Calculated properties

Formula, System, Functional, Remark, ⁴⁷Ti principal hyperfine coupling constant (smallest in magnitude) [MHz], ⁴⁷Ti principal hyperfine coupling constant (intermediate in magnitude) [MHz], ⁴⁷Ti principal hyperfine coupling constant (largest in magnitude) [MHz], Core spin-polarisation contribution to the ⁴⁷Ti Fermi contact term [MHz]
anatase (titanium dioxide), "Mn substituting for Ti (Mn_Ti), charge +1, spin 2, about Cs symmetry, nucleus: Ti with 6 O at 1.91 to 1.99 Å, 3.0 Å from the atom with the most spin", HSE06 hybrid DFT, "hardly checked against measurements for such a metal; a lower, rearranged state exists; a state with opposed spins is lower; the ground state is unsure", -0.94, -1.13, -1.62, 0.06
m-hafnia, "Ba-Ti pair (Ba_Hf–Ti_Hf), charge -3, spin 1/2, about C1 symmetry, nucleus: Ti with 6 O at 1.83 to 2.24 Å, part of the defect and with the most spin", HSE06 hybrid DFT, "transition-metal guests' couplings missed their lab check; much of the isotropic part may be the PAW potential's error; the orbital term is left out, and may be large", 26.7, 37.0, 84.8, 60.9
tetragonal STO, "Rh substituting for Ti (Rh_Ti), charge +1, spin 1, about C1 symmetry, nucleus: Ti with 6 O at 1.85 to 2.14 Å, 3.99 Å from the atom with the most spin, mean of 2 alike", HSE06 hybrid DFT, hardly checked against measurements for such a metal; some of the distortion may be the host's own, 0.50, 0.56, 0.58, -0.16